Crystal; Space group; System; Theory; Result
NiSi(BO3)2; R-3; (10-14) surface; r²SCAN; IP 7.22 eV
Re(NH3)2O(OH)2; P1; -; r²SCAN+rVV10; bulk elastic modulus 63 GPa